Computed values

| Crystal | Symmetry | System | Method | Result |
|---|---|---|---|---|
| monoclinic benzene (C₆H₆) | - | under biaxial strain of -3% in the (001) plane | rVV10 | E_strain 0.714 meV per atom; mean in-plane normal stress in the tension-positive convention -0.416 GPa |
| Hg₂Cd₃Te₅ | R3m | under biaxial strain of -1% in the (112̄0) plane | BLYP+D3(BJ) | E_strain 0.949 meV per atom; mean in-plane normal stress in the tension-positive convention -0.495 GPa |
| AgSn₂Sb | R3̄m | under biaxial strain of -1% in the (0001) plane | MACE-MPA-0 (machine-learned potential) | E_strain 0.395 meV per atom; mean in-plane normal stress in the tension-positive convention -0.231 GPa |
| ε1-tricopper germanide | Pmmn | +1.6% strain applied along the [010] axis | MACE-MPA-0 (machine-learned potential) | E_strain 1.013 meV per atom; σ (uniaxial, tension positive) 1.521 GPa |